Calculated properties

We ran r2SCAN on C on B's site next to Mg on B's site in BN (F-43m) (charge 0, Cs symmetry) and found that its bond length C-N (the shortest at the defect) is 1.431 Å and its net spin moment is 0 μB. We ran r²SCAN+rVV10 on a C atom (in C8H19N2Ta; bonded to N and 3 C) of the adsorbed product of the step O-H* + O-Ta(NtBu)(NEt2)2* → (O)2Ta(NtBu)(NEt2)* + HNEt2 (earlier: Ta(NtBu)(NEt2)3 binds at O-H and loses NEt2 as HNEt2) on amorphous InGaZnO4 with 6.9 OH groups/nm² (at a coverage of 0.86/nm²) (remark: one small patch, and a learned potential made the glass; the surface is metastable, as it has a lower form; the product may have lower forms) and found that its bond length C-N is 1.43 Å, its shortest bond length C-C is 1.53 Å, its longest bond length C-C is 1.54 Å and its height above the adsorbate-free surface's top heavy atom is 2.8 Å. We ran r²SCAN+rVV10 on a C atom (bonded to N and 3 C; one of 2 alike) of intact adsorbed SiH2(NHtBu)2 on bare monoclinic-phase ZrO2 (-111) substrate (at a coverage of 0.75/nm²) and found that its bond length C-N is 1.49 Å, its shortest bond length C-C is 1.52 Å, its longest bond length C-C is 1.53 Å and its height above the adsorbate-free surface's top heavy atom is 2.4 Å.